Calculated properties

Measurements on unstrained NdSe (cubic, Fm-3m) find an ordered moment of 1.57 μB (for Nd, 4.2 K). When neodymium monoselenide (space group Fm$\bar{3}$m, No. 225) (on the lattice of NdTe) is calculated with DFT (PBE), the second-order elastic constant C$_{44}$ is 19.11 GPa, the highest spin moment of any atom is 3.370 Bohr magnetons, the ν$_{H}$ is 0.264, the longitudinal sound speed in the polycrystalline material is 3.040 km/s, the transverse wave speed c$_{T}$ in a polycrystalline solid is 1.721 km/s and the Debye characteristic temperature from elastic data is 176.8 K.
We ran PET-OMat-S+D3(BJ) (machine-learned potential) on A-type scandium oxide (remark: doubtful: the cell is unstable against strain in DFT) and found that its second-order elastic constant C$_{44}$ is 92.83 GPa.